First-principles data

Crystal & Symmetry & System & Theory & Remark & Result & experimental value \\
\hline
rhombohedral B$_2$FeO$_6$Y & No. 148 & - & r2SCAN+rVV10 & not the ground state & enthalpy of formation -2.8 eV atom⁻¹ & - \\
cubic AuCa$_2$P & No. 225 & - & B3LYP & - & theoretical band-gap energy 1.1 eV & - \\
orthorhombic MnTaV$_2$ & No. 71 & - & LDA & - & average DOS within approximately ±0.2 eV of the Fermi level 0.692 states/eV per atom; average electron speed at the Fermi level 4.268 10⁵ m/s & - \\
trigonal Ge$_2$Pb$_3$Sn & No. 156 & - & r2SCAN+SOC & doubtful: it relaxed to a cell whose proportions differ from the given one's by over 8% & mean atomic volume 34 Å3/atom & - \\
orthorhombic GaInO$_8$W$_2$ & No. 44 & at 3 GPa & MACE-MPA-0 (machine-learned potential) & - & lowest optical phonon frequency at Γ (imaginary shown as negative) 75.31 cm-1 & - \\
monoclinic CaO$_7$Ti$_2$Zr & No. 5 & - & GGA-PBEsol & - & enthalpy of formation -3.2 eV atom⁻¹ & CaO7Ti2Zr (zirconolite, C2/c): formation enthalpy -3713.8 kJ/mol, or -3.4992 eV/atom (298.15 K, oxide melt solution calorimetry) \\
Cd2SnSiAs4 & I-42m & +1.2% uniaxial strain along [100] & HSE & - & strain energy 0.594 meV per atom; uniaxial tensile stress (negative in compression) 0.615 GPa & - \\
tetragonal Au$_4$BrClCs$_6$ & No. 139 & - & MACE-MPA-0 (machine-learned potential) & - & enthalpy of formation -0.9 eV atom⁻¹ & - \\
RbCd2BO3Br2 & R32 & on the lattice of RbZn2BO3Br2 & r²SCAN & - & avg. NN distance r$_{NN}$ 1.982 Å; average Cd-site bond length (3 nearest neighbors) 2.118 Å & - \\
hexagonal tricobalt nitride & - & uniaxial strain ε = +1.5% along [0001] & PBEsol+DMFT & - & largest paramagnetic-state d-shell local moment at long times 0.583 μB; largest instantaneous d-shell magnetic moment 1.579 μB; quasiparticle mass renormalization 2.199 & - \\
Ga2O3 & Pbcn & -1% biaxial strain in the (100) plane & DD-r2SCANH & - & theoretical E$_g$^dir 5.702 eV & unstrained Ga2O3 (β, C2/m): smallest direct gap 4.9 eV (ARPES) \\
BaTaN2 & R-3m & - & BEEF-vdW & - & mean atomic volume 15 Å3/atom & - \\
tetragonal Cu$_2$Ge$_4$MoTi & No. 99 & - & PET-OMat-S (machine-learned potential) & - & bulk modulus K 123 GPa & - \\
cubic AgGeSn & No. 216 & - & PET-OMAD-S (machine-learned potential) & - & mean atomic volume 22 Å3/atom & - \\
monoclinic AuCdKS$_2$ & No. 13 & - & MACE-MPA-0 (machine-learned potential) & doubtful: it relaxed to a cell whose proportions differ from the given one's by over 8% & mean atomic volume 28 Å3/atom & - \\
Y6Si3TeS2 & C2/m & - & GGA-PBEsol & - & mean atomic volume 23 Å3/atom & - \\
orthorhombic Hf$_2$N$_3$Ru & No. 71 & - & HISS & - & lowest optical phonon frequency at Γ (imaginary shown as negative) 95.55 cm-1 & - \\
monoclinic Ba$_2$CaO$_6$Sr$_3$ & No. 12 & - & r2SCAN+D3(BJ) & - & static k value 42 & - \\
TiSi & Cmcm & - & MS-PBEl & - & theoretical band-gap energy 0.0 eV & TiSi (Pnma): band gap 0 eV (metallic, no gap) \\
cubic InLi$_2$Mg & No. 225 & - & LDA & - & average DOS within approximately ±0.2 eV of the Fermi level 0.292 states/eV per atom; average electron speed at the Fermi level 10.03 10⁵ m/s & - \\
tetragonal HfTi$_2$Zn & No. 123 & - & PET-MAD-S 1.6 (machine-learned potential) & - & mean atomic volume 17 Å3/atom & - \\
orthorhombic Au$_3$GaLa$_2$ & No. 25 & - & PET-OMAD-S (machine-learned potential) & doubtful: it relaxed to a cell whose proportions differ from the given one's by over 8% & lowest optical phonon frequency at Γ (imaginary shown as negative) 55.62 cm-1 & - \\
hexagonal PPdTi & No. 189 & - & r²SCAN & - & D$_{calc}$ 7.136 g/cm3; avg. NN distance r$_{NN}$ 2.431 Å; lattice parameter a 6.327 Å; c-axis length 3.730 Å; average Ti-site bond length (11 nearest neighbors) 2.777 Å & - \\
rhombohedral Ba$_2$Mg$_3$Si & No. 166 & - & HSEsol & - & bulk modulus K 32 GPa & - \\
orthorhombic AlRuZr & No. 63 & - & r2SCAN+SOC & - & theoretical band-gap energy 0.0 eV & - \\
hexagonal CsS$_2$Sc & No. 194 & at 6 GPa & PET-MAD-S 1.6 (machine-learned potential) & - & mean atomic volume 23 Å3/atom & - \\
Li3Tl2Br5 & C2/m & - & PET-MAD-S 1.6 (machine-learned potential) & - & mean atomic volume 28 Å3/atom & - \\
trigonal CdMg$_2$P$_2$ & No. 156 & - & r²SCAN & - & D$_{calc}$ 3.720 g/cm3; avg. NN distance r$_{NN}$ 2.616 Å; lattice parameter a 4.157 Å; c-axis length 6.653 Å; average Cd-site bond length (7 nearest neighbors) 2.788 Å & - \\
rutile hafnium(IV) oxide & - & - & PBEsol0 & - & theoretical band-gap energy 6.4 eV & HfO2 (phase not stated): band gap 5.5 eV \\
rhombohedral AlMg$_2$NbO$_6$ & No. 146 & - & B1WC & - & theoretical E$_g$^dir 5.376 eV & - \\
orthorhombic HLiPr$_2$S$_3$ & No. 71 & - & MACE-MPA-0 (machine-learned potential) & - & enthalpy of formation -1.6 eV atom⁻¹ & - \\
tetragonal FeP$_2$RhSr & No. 119 & - & vdW-DF3-opt2 & - & mean atomic volume 17 Å3/atom & - \\